Computed values

Formula, Symmetry, System, lab value, Method, Remark, Result
C6H6IP, P2_1/m, under an applied pressure of 1 GPa, -, r²SCAN+D3(BJ)-ATM, -, mean atomic volume 12.2 Å^3/atom
intermetallic ZrNi2Cu3, P6/mmm, -, -, HSE06, -, theoretical band gap 0.00 eV
intermetallic Co3Pd5, P4/mmm, (001)-plane biaxial strain: +3%, -, PBEsol, -, lattice parameter a 2.745 Å; c-axis lattice parameter 14.26 Å; density 10.95 g/cm^3; mean nearest-neighbour distance 2.573 Å; shortest Pd–neighbor distance in the first coordination shell 2.560 Å; longest Pd–neighbour distance in the first coordination sphere 2.796 Å
Zr6MnNi, I4/mmm, -, -, MACE-MPA-0 (machine-learned potential), without LO-TO splitting, highest optical phonon frequency at Γ 154 cm⁻¹
rubidium hafnium selenide Rb4HfSe4, I-42m, (001)-plane biaxial strain: +0.75%, -, HSE06, -, lattice parameter a 8.175 Å; density 2.995 g/cm^3; mean nearest-neighbour distance 2.889 Å; shortest Hf–neighbor distance in the first coordination shell 2.520 Å; longest Hf–neighbour distance in the first coordination sphere 2.520 Å; strain perpendicular to the (001) plane -0.316 %
HfTiVS6, P312, -, -, PBEsol+DMFT, -, largest screened d-shell local moment in the paramagnetic phase 0.996 Bohr magnetons; largest instantaneous d-electron local moment 1.907 Bohr magnetons; quasiparticle mass enhancement factor m*/mb 1.810
manganese mercury fluoride MnHgF2, C2/m, (001)-plane biaxial strain: +1%, -, PBEsol, -, lattice parameter a 15.66 Å; b lattice parameter 3.333 Å; c-axis lattice parameter 5.822 Å; density 6.482 g/cm^3; mean nearest-neighbour distance 2.437 Å; shortest Hg–neighbor distance in the first coordination shell 3.333 Å
CoNi3Ag4, R3m, -, -, N12, -, magnetic moment 0.28 μ_B/atom
intermetallic CoRh, P4/nmm, -, -, PBEsol, -, Fermi velocity averaged over the Fermi surface 3.065 10⁵ m/s; spin polarisation of the electronic states near the Fermi level -8.03 %; G_Hill 138.6 GPa; Young's modulus E in the Hill approximation 351.3 GPa; C11 466.4 GPa; C12 120.0 GPa
BaTa2S6, C2/m, -1% biaxial strain in the (100) plane, -, r²SCANh, -, theoretical direct band gap 2.199 eV
intermetallic LiNiGa6, P4/mmm, -, -, PBEsol, -, density 5.932 g/cm^3; mean nearest-neighbour distance 2.505 Å; lattice parameter a 3.971 Å; c-axis lattice parameter 8.593 Å; mean Li-site bond distance (CN = 16) 3.284 Å
intermetallic Co3FeNi4, Cm, -, -, PBEsol, -, enthalpy of formation 0.00 eV/atom
BCCr4, I422, +1.6% biaxial (001) strain at constant perpendicular cell length, -, AM05, -, theoretical band gap 0.00 eV
CdPb2S2Se, C2, -, -, SOGGA, doubtful: it includes the strain energy of another functional's geometry, relative energy vs. Imm2 ordering 1.010 meV per atom
NbGeO4, I-4, -, -, PBEsol, doubtful: two programs disagree under PBEsol, enthalpy of formation -1.89 eV/atom
Al4GaN2P3, I-4m2, +1% [001] uniaxial strain, -, PBEsol, -, theoretical band gap 0.00 eV
α-O2Pb, -, -1.6% [001] uniaxial strain, "unstrained O2Pb (β, P42/mnm): optical gap = 1.7 eV", WC, -, theoretical band gap 0.00 eV
intermetallic Ti3Ru2Ir, I4/mmm, "I4/mmm-ordered, unlike-pair fraction 67%", -, rSCAN, doubtful: it includes the strain energy of another functional's geometry, relative energy vs. P4/mmm ordering -7.680 meV per atom
In4N2PSb, Cm, -, -, r²SCAN+rVV10, -, density 5.942 g/cm^3; mean nearest-neighbour distance 2.130 Å; lattice parameter a 13.07 Å; b lattice parameter 3.827 Å; c-axis lattice parameter 7.226 Å; lattice angle β of the conventional cell 98.34 degrees
H16O4P2Sn6, P-1, +1.5% biaxial (100) strain at constant perpendicular cell length, -, HSE06+D3, -, theoretical direct band gap 3.623 eV; mh* (harmonic average over directions) 1.392 mₑ; energy difference ΔE with respect to the unstrained lattice 0.355 meV per atom; direction-averaged in-plane stress σip (positive for tension) 0.417 GPa
silver iron gallium telluride AgFe2GaTe4, P1, -, -, PET-OMat-S (machine-learned potential), not the ground state, transverse wave speed cT in a polycrystalline solid 1.494 km s⁻¹; θD from the mean sound velocity 161.1 K
CsPbH, P21/m, on the lattice of CsSnH, -, HSE06, -, theoretical direct band gap 1.006 eV
Ta3Co4Ge4, Immm, on the lattice of Zr3Co4Ge4, -, r²SCAN, -, average DOS within approximately ±0.4 eV of the Fermi level 0.605 states/eV per atom
Cd3Mg2Se4Te, Imm2, -, -, HSE06, -, mean atomic volume 29.2 Å^3/atom
intermetallic Mn2FeSn3, Cmmm, -, -, LDA, without LO-TO splitting, highest optical phonon frequency at Γ 285 cm⁻¹
intermetallic Ni6GaAl5, Cmmm, -, -, HSE06, doubtful: it includes the strain energy of another functional's geometry, enthalpy of formation -0.68 eV/atom
Co2AgCu, Pmma, -, -, r²SCAN, -, density 9.467 g/cm^3; mean nearest-neighbour distance 2.502 Å
C10H24Cu2N4O8, P-1, under an applied pressure of 8 GPa, -, HSE12s, not the ground state, magnetic moment 0.04 μ_B/atom
CoH4K2O10Te2, P-1, -, -, HSE12s, -, magnetic moment 0.05 μ_B/atom
Cs2RbRuF6, I4/m, -, -, PBEsol, -, enthalpy of formation -2.36 eV/atom
intermetallic CoAu2Sn2, P3m1, -, -, PET-OMat-S (machine-learned potential), doubtful: it relaxed to a cell whose proportions differ from the given one's by over 8%; without LO-TO splitting, highest optical phonon frequency at Γ 205 cm⁻¹
C8H12S4, P-1, at 0.5 GPa, -, HSE06+D3, -, me* 2.20 mₑ